First-principles data

When a Hf_{Ti}[0] center (site 1 of 4) in HfTi₉Ge₆ (P312) (32-site supercell) is calculated with optB86b-vdW, the near-Fermi-level density of states (DOS, window half-width ≈ 0.4 eV) is 0.759 states/eV per atom.

We ran vdW-DF-C09 on Sr₂MgAg₃Al₄ (P4̄m2) and found that its near-Fermi-level density of states (DOS, window half-width ≈ 0.4 eV) is 0.527 states/eV per atom.

We ran LDA on a Hf_{Te}[0] center (site 4 of 4) in Hf₃TiSe₄Te₄ (P3m1) (36-site supercell) and found that its near-Fermi-level density of states (DOS, window half-width ≈ 0.4 eV) is 0.501 states/eV per atom.

We ran r²SCAN on a V_{Nb}[0] center (next to 6 N) in TaNb₃C₂N₂ (P6̄m2) (32-site supercell) and found that its near-Fermi-level density of states (DOS, window half-width ≈ 0.4 eV) is 0.369 states/eV per atom.